DFT results

| Compound | Symmetry | Case | Method | Result |
|---|---|---|---|---|
| AgInGeSe4 | I-4 | at 300 K | r2SCAN+rVV10 | lattice contribution to the thermal conductivity 1.6 W/m-K; lattice thermal conductivity without isotope scattering 1.6 W/m-K; lattice contribution to the thermal conductivity with 100 nm grains 1.0 W/m-K; phononic thermal diffusivity 1.1 mm²/s; volumetric heat capacity at constant volume 1.44 MJ/(m³ K); heat-capacity-weighted phonon–phonon linewidth in per cent of frequency 2.3 |
| Na3Li3Fe2F12 fluoride garnet | - | T/K = 300 | r2SCAN+U | lattice contribution to the thermal conductivity 1.7 W/m-K; lattice thermal conductivity without isotope scattering 1.7 W/m-K; lattice contribution to the thermal conductivity with 100 nm grains 1.5 W/m-K; phononic thermal diffusivity 0.56 mm²/s; volumetric heat capacity at constant volume 2.96 MJ/(m³ K); heat-capacity-weighted phonon–phonon linewidth in per cent of frequency 5.9 |
| CsVN2 | Fd-3m, No. 227 | T/K = 300 | DFT (r2SCAN) | lattice contribution to the thermal conductivity 8.2 W/m-K; lattice thermal conductivity without isotope scattering 8.2 W/m-K; lattice contribution to the thermal conductivity with 100 nm grains 7.6 W/m-K; phononic thermal diffusivity 4.5 mm²/s; volumetric heat capacity at constant volume 1.82 MJ/(m³ K); heat-capacity-weighted phonon–phonon linewidth in per cent of frequency 2.4 |
| AgPdF6 | P-1 | at 300 K | DFT (r2SCAN) | lattice contribution to the thermal conductivity 2.9 W/m-K; lattice thermal conductivity without isotope scattering 2.9 W/m-K; lattice contribution to the thermal conductivity with 100 nm grains 2.4 W/m-K; phononic thermal diffusivity 1.1 mm²/s; volumetric heat capacity at constant volume 2.61 MJ/(m³ K); heat-capacity-weighted phonon–phonon linewidth in per cent of frequency 3.9 |
| Zn2GeSiAs4 | I-4 | at 600 K | DFT (r2SCAN) | lattice contribution to the thermal conductivity 8.8 W/m-K; lattice thermal conductivity without isotope scattering 8.9 W/m-K; lattice contribution to the thermal conductivity with 100 nm grains 4.4 W/m-K; phononic thermal diffusivity 4.8 mm²/s; volumetric heat capacity at constant volume 1.84 MJ/(m³ K); heat-capacity-weighted phonon–phonon linewidth in per cent of frequency 1.4 |
| NaCuO2 | C2/m, No. 12 | T/K = 600 | DFT (r2SCAN) | lattice contribution to the thermal conductivity 8.3 W/m-K; lattice thermal conductivity without isotope scattering 8.3 W/m-K; lattice contribution to the thermal conductivity with 100 nm grains 7.0 W/m-K; phononic thermal diffusivity 2.4 mm²/s; volumetric heat capacity at constant volume 3.39 MJ/(m³ K); heat-capacity-weighted phonon–phonon linewidth in per cent of frequency 4.6 |
| SrZnNiF6 | P-31c, No. 163 | T/K = 300 | r2SCAN+U | κph ∥ a 3.8 W/m-K; b-direction phonon thermal conductivity kph 3.8 W/m-K; lattice part of the thermal conductivity along c 3.0 W/m-K |
| Sm3NiGaS7 | P63 | at 600 K | DFT (r2SCAN) | κph ∥ a 0.78 W/m-K; b-direction phonon thermal conductivity kph 0.78 W/m-K; lattice part of the thermal conductivity along c 1.3 W/m-K |